| Formula | Symmetry | Theory | Density of states within about 0.2 eV of the Fermi level [states/eV per atom] | Spin polarisation near the Fermi level [%] | Largest spin moment on one atom [μB] |
|---|---|---|---|---|---|
| tetragonal Co4 Fe4 N1 | I4/mmm | LDA | 1.035 | -52.09 | 2.192 |